BCMo2 in R-3m, neutral C self-interstitial, pure-element reservoirs, 28-atom supercell by DFT-LDA -> E_form 1.82 eV
IrO4W in P2_1/c by r²SCAN -> formation energy -1.49 eV atom⁻¹
PbSSeSn, sheet by HSE (remark: doubtful) -> E_vac − E_CBM 2.81 eV
FeMnNi2 in I-4m2 by MACE-MPA-0 (machine-learned potential) -> formation energy -0.03 eV atom⁻¹
LaSiY in I4/mmm by optB88-vdW (remark: doubtful: it includes the strain energy of another functional's geometry) -> formation energy -0.55 eV atom⁻¹
Ca2HfO6Sn in P2_1/c by DFT-LDA -> formation energy -3.26 eV atom⁻¹
HfSSe, neutral Se vacancy in a sheet, supercell size: 36 atoms by HSE -> calculated maximum gap around the Fermi energy 1.625 eV, maximum local spin moment 0.000 μ_B
IrNiAs in P4/nmm, neutral Ir-on-Ni antisite, 24-atom cell by GGA-PBEsol -> average nearest-neighbor outward relaxation at the defect site 0.056 Å, max. displacement of host atoms 0.074 Å